Task: estimate the PBE result for trigonal TlAu3O2 (P-3m1).
Answer: theoretical density 10.15 g/cc, mean nearest-neighbour distance 2.312 Å, cell length a 6.208 Å, lattice parameter c 4.054 Å and ⟨d_NN⟩ (Tl site, 18-fold coordination) 3.718 Å

Task: estimate the PBE result for orthorhombic ordered Ba0.5Ca0.5Al4 (Cmmm).
Answer: theoretical density 2.897 g/cc, mean nearest-neighbour distance 2.810 Å, cell length a 6.304 Å, cell length b 11.30 Å, lattice parameter c 6.329 Å and ⟨d_NN⟩ (Ca site, 16-fold coordination) 3.508 Å

Task: estimate the r²SCAN+D3(BJ) result for trigonal selenium.
Answer: theoretical density 4.856 g/cc, mean nearest-neighbour distance 2.384 Å, cell length a 4.316 Å, lattice parameter c 5.022 Å and smallest separation between any selenium atom and another atom 2.384 Å
As measured, it has a density of 4.8 g/cm³ (hexagonal-rhombohedral, gray) and a = 4.366, c = 4.959 Å (hexagonal, 298 K).

Task: estimate the PBEsol result for Sc2YN3 (P-3m1).
Answer: theoretical density 5.021 g/cc, mean nearest-neighbour distance 2.285 Å, cell length a 3.253 Å, lattice parameter c 7.968 Å and ⟨d_NN⟩ (Y site, 6-fold coordination) 2.366 Å